## Ga2Y2Si2N in I4/mmm
DFT (r2SCAN) results
theoretical band gap: 0.00 eV

## SrCa4Bi2O2 in Pmm2
LAK results
volume: 25.9 Å³ per atom

## Pd2Fe5Mn in Pmmm, +1% (001) biaxial strain
DFT (r2SCAN) results
lattice constant a: 4.176 Å
lattice constant b: 4.232 Å
lattice constant c: 6.020 Å
density: 8.539 g/cm³
mean distance to the nearest neighbour: 2.555 Å
shortest distance from Fe to its first shell of neighbours: 2.525 Å

## Ta8SeS3 in I4mm, at a pressure of 3 GPa
r2SCAN+D3(BJ) results
volume: 16.8 Å³ per atom

## BiMnCa2O6 in C2/m
DFT (r2SCAN) results
lattice constant a: 9.550 Å
lattice constant b: 5.594 Å
lattice constant c: 5.628 Å
density: 5.869 g/cm³
mean distance to the nearest neighbour: 2.032 Å
β of the conventional cell: 124.1 °

## In4SeS in Amm2
DFT (PBEsol) results
density of states within about 0.2 eV of the Fermi level: 0.267 states/eV per atom

## FeCr3 in Cmcm, -2.4% (001) biaxial strain
DFT (r2SCAN) results
remark: doubtful: the cells may be in different spin or electronic states, so their differences needn't come from the stated change
density of states within about 0.2 eV of the Fermi level: 0.838 states/eV per atom

## Ga3InBAs5 in R3m
vdW-DF-cx results
density of states within about 0.2 eV of the Fermi level: 0.029 states/eV per atom

## PbSiCSn in Pmm2
optB88-vdW results
theoretical band gap: 0.00 eV

## Pt2ZrSc3 in P4/mmm
SOGGA11 results
density of states within about 0.2 eV of the Fermi level: 0.873 states/eV per atom

## PtW8 in I4/mmm, at a pressure of 4 GPa
EAM (force field) results
volume: 15.8 Å³ per atom

## SnHgCu2S4 in I-42m, -1% (001) biaxial strain
r2SCAN-L results
energy relative to the unstrained cell: 0.861 meV/atom
mean in-plane stress, positive in tension: -0.677 GPa

## CoFe3TaZr in R3m
DFT (r2SCAN) results
remark: doubtful
density of states within about 0.4 eV of the Fermi level: 0.788 states/eV per atom
largest spin moment on one atom: 2.228 μB

## C7H6As2 in P21, with the lattice vectors of C7H6P2
r2SCAN+D3(BJ) results
remark: doubtful
hole mass (harmonic mean over directions): 1.752 m_e

## PbSr4S5 in I4/m
MS-PBEl results
remark: doubtful: it includes the strain energy of another functional's geometry
formation energy: -1.87 eV per atom

## Ba2SO in Pmma
DFT (PBEsol) results
formation energy: -2.22 eV per atom

## CaSn2S3 in P-3m1, at 4.5 GPa
r2SCANh+SOC results
theoretical band gap: 0.78 eV

## Zr2HfSe6 in P-31m, 33% unlike-species pairs, P-31m ordering
r2SCAN0 results
remark: doubtful: it includes the strain energy of another functional's geometry
energy relative to the P-31m order with 67% unlike pairs: 0.212 meV/atom

## AlAg3Co4 in Cm
EAM (force field) results
lowest optical phonon at the zone centre (negative if imaginary): 76.06 cm⁻¹

## GaCuSi2O6 in R3, -1% (0001) biaxial strain
DFT-LDA results
remark: doubtful
hole mass (harmonic mean over directions): 4.256 m_e

## Fe6CoAl in P4/mmm
EAM (force field) results
volume: 12.0 Å³ per atom

## IrMnTiGe in F-43m
HISS results
elastic constant C44: 165.1 GPa
Poisson's ratio (Hill average): 0.249
longitudinal speed of sound in a polycrystal: 6.255 km/s
transverse speed of sound in a polycrystal: 3.614 km/s
elastic Debye temperature: 506.6 K

## PtNO2F6 in Cmmm, +1.6% uniaxial strain along [010]
r2SCAN+D3(BJ) results
density of states within about 0.2 eV of the Fermi level: 0.552 states/eV per atom
spin polarisation near the Fermi level: -94.75 %
largest spin moment on one atom: 0.478 μB
energy relative to the unstrained cell: 0.227 meV/atom
uniaxial stress, positive in tension: 0.610 GPa

## TlSbF6 in R-3
PBEsol+SOC results
hole mass (harmonic mean over directions): 3.164 m_e

## Sn2MgCaP4 in I-4
DFT (r2SCAN) results
hole mass (harmonic mean over directions): 0.432 m_e

## N2O in Pnma
rev-vdW-DF2 results
remark: doubtful
hole mass (harmonic mean over directions): 7.430 m_e

## MoW3S7Te in P3m1
r2SCAN+D3(BJ) results
formation energy: -0.85 eV per atom

## Mg3Sr2BaO6 in C2
MACE-MPA-0 (machine-learned potential) results
volume: 16.4 Å³ per atom

## BiHf in P213
hybrid DFT (HSE06) results
volume: 23.7 Å³ per atom

## CuAg in P4/mmm, -2.25% uniaxial strain parallel to [110]
EAM (force field) results
volume: 14.6 Å³ per atom

## GaAl5Ni6 in Cmmm
DFT (r2SCAN) results
theoretical band gap: 0.00 eV

## SnFe7 in I4/mmm
PET-OMat-S (machine-learned potential) results
volume: 12.6 Å³ per atom